Within DFT-r2SCAN, O3 Pb1 Tc1 in Fd-3m, #227 is found to have an ε″ (interband, 3 eV) of 4.9 and an ε″ (interband, 5 eV) of 4.5.